Simulation summary

Ga$_{2}$SiSe (110) (I$\bar{4}$2d, no. 122)
functional: DFT-r2SCAN
ionization potential (IP): 5.22 eV

Ta$_{6}$Rb$_{8}$O$_{19}$ (101) (I4/m, no. 87)
functional: DFT-r2SCAN
ionization potential (IP): 4.45 eV

Cl2Se2U(001) surface (C2/m)
functional: r2SCAN+rVV10
ionization potential (IP): 5.87 eV

PtC$_{8}$S$_{4}$F$_{12}$ (011) (P2$_{1}$/c, no. 14)
functional: r2SCAN+D4
ionization potential (IP): 7.02 eV

Ca4(CN2)N2 (Pnma), (001) surface
functional: DFT-r2SCAN
ionization potential (IP): 2.17 eV

α-SrSiO3 (C2/c), (10-1) surface
functional: r2SCAN+rVV10
ionization potential (IP): 6.50 eV

Cd$_{4}$CaTe$_{5}$ (11$\bar{2}$0) (P3m1, no. 156)
functional: r2SCAN+rVV10
ionization potential (IP): 5.47 eV

AuSbTe (110) (C2/c, no. 15)
functional: r2SCAN+rVV10
ionization potential (IP): 4.88 eV

MgCaGe (001) (P4/nmm, no. 129)
functional: DFT-r2SCAN
ionization potential (IP): 2.15 eV

CuLa$_{3}$SiS$_{7}$ (10$\bar{1}$0) (P6$_{3}$, no. 173)
functional: r2SCAN+rVV10
ionization potential (IP): 5.59 eV

CdZrF6 (R-3), (01-12) surface
functional: r2SCAN+rVV10
ionization potential (IP): 10.10 eV

AsTe$_{2}$ (20$\bar{1}$) (C2/m, no. 12)
functional: r2SCAN+D4
ionization potential (IP): 4.55 eV

NbNiLiO$_{4}$ (110) (P4$_{3}$22, no. 95)
functional: DFT-r2SCAN
ionization potential (IP): 5.85 eV

chalcopyrite CuAlS2 (I-42d), (110) surface
functional: r2SCAN+rVV10
ionization potential (IP): 5.68 eV

InKSe$_{2}$ (110) (I$\bar{4}$2d, no. 122)
functional: DFT-r2SCAN
ionization potential (IP): 5.37 eV

NaAl(AsO4)F (C2/c), (100) surface
functional: DFT-r2SCAN
ionization potential (IP): 7.67 eV

OsSe$_{2}$ (101) (Pnnm, no. 58)
functional: DFT-r2SCAN
ionization potential (IP): 4.80 eV

NdLiS$_{2}$ (102) (P2$_{1}$/c, no. 14)
functional: r2SCAN+rVV10
remark: 4f levels left out
ionization potential (IP): 5.33 eV

KGe$_{3}$AsP$_{2}$ (001) (Pnma, no. 62)
functional: r2SCAN+rVV10
ionization potential (IP): 3.24 eV

CaSrGe (100) (Pnma, no. 62)
functional: DFT-r2SCAN
ionization potential (IP): 2.24 eV

parakeldyshite (ZrNa$_{2}$Si$_{2}$O$_{7}$), (1$\bar{1}$0) surface
functional: DFT-r2SCAN
ionization potential (IP): 5.79 eV

ZrGe$_{4}$O$_{10}$ ($\bar{1}$12) (P$\bar{1}$, no. 2)
functional: DFT-r2SCAN
ionization potential (IP): 7.41 eV

Cu$_{2}$LiSbS$_{4}$ (001) (I$\bar{4}$2m, no. 121)
functional: DFT-r2SCAN
ionization potential (IP): 5.27 eV

Li2TeO3 (C2/c), (001) surface
functional: r2SCAN+D4
ionization potential (IP): 5.69 eV